## LaNiGa7 (space group Cmcm), (110) surface, no spin
r²SCAN results
γ_surf: 0.85 J m-2

## Sr2CaF6 (space group P-3m1), (10-11) surface
r2SCAN+rVV10 results
γ_surf: 0.67 J m-2

## CsAgZrS3 (space group P21/m), (10-1) surface
r2SCAN+rVV10 results
γ_surf: 0.39 J m-2

## Ba2HfZrO6 (barium hafnium zirconium oxide) (space group Fm-3m), (211) facet
r²SCAN results
γ_surf: 1.47 J m-2

## intermetallic RbBa2Pt8(01-12) surface (space group R3m)
r²SCAN results
γ_surf: 0.98 J m-2

## Ca7Mn8Si17O48(110) surface (space group P1)
r2SCAN+U results
γ_surf: 0.77 J m-2

## ScBO3(31-1) surface (space group C2/c)
r²SCAN results
γ_surf: 0.83 J m-2

## TaCoNi2 (space group Pmmn), (010) surface
r²SCAN results
γ_surf: 2.64 J m-2

## YPt2B (yttrium platinum boride) (space group P6_222), (11-22) facet
r²SCAN results
γ_surf: 1.81 J m-2

## intermetallic PtAg2(051) surface (space group Immm)
r2SCAN+rVV10 results
γ_surf: 1.51 J m-2

## Cs2PbTe2 (cesium lead telluride) (space group Ibam), (110) facet
r²SCAN results
remark: perhaps lowered by a distortion
γ_surf: 0.17 J m-2

## Ba2Sr2Hf3Nb4O15(001) surface (space group P4/mbm)
r²SCAN results
γ_surf: 1.07 J m-2

## Na3Be2ZnP3 (space group Cmcm), (001) surface
r²SCAN results
γ_surf: 0.62 J m-2

## Zr3O3N2(023) surface (space group Cmcm)
r²SCAN results
γ_surf: 1.18 J m-2

## Ta3NbSi2 (tantalum niobium silicide) (space group Cmmm), (111) facet
PBEsol results
γ_surf: 2.78 J m-2

## HgCdF4 (mercury cadmium fluoride) (space group P4/mmm), (101) facet
r2SCAN+rVV10 results
γ_surf: 0.56 J m-2

## TiVAl2 (space group I4/mmm), (213) surface
PBEsol results
γ_surf: 2.18 J m-2

## BaAg3ZnTa3O12(01-12) surface (space group R-3)
r²SCAN results
γ_surf: 0.85 J m-2

## intermetallic LaFe3Pt2(10-11) surface (space group P6/mmm)
r²SCAN results
γ_surf: 1.63 J m-2

## Ca2MgMoO6 (calcium magnesium molybdenum oxide) (space group P-1), (110) facet
r²SCAN results
γ_surf: 0.76 J m-2

## Hf3TiGe7TcF32 (space group Cm), (20-1) surface
r2SCAN+rVV10 results
γ_surf: 0.21 J m-2

## PtGe3O8(201) surface (space group P-42_1m)
r²SCAN results
γ_surf: 1.40 J m-2

## NiHf(BO3)2(10-17) surface (space group R-3)
r²SCAN results
γ_surf: 1.09 J m-2

## Al2Se3 (aluminum selenide) (space group Imm2), (130) facet
r²SCAN results
γ_surf: 0.40 J m-2